Compound	Theory	Energy of formation [eV per atom]
full-Heusler MgPd2Sb	r2SCAN+rVV10	-0.59